DFT results

CsRbCuAuCl6 (I-4m2) by LC-ωPBE (remark: doubtful: it includes the strain energy of another functional's geometry) -> ΔH_mix relative to Cs2CuAuCl6 (I4/mmm) and Rb2CuAuCl6 (I4/mmm) 0.786 meV per atom